Q: What does PBE0 give for Ca2Hf3O8 (space group C2/m)?
A: The calculated energy band gap is 6.60 eV.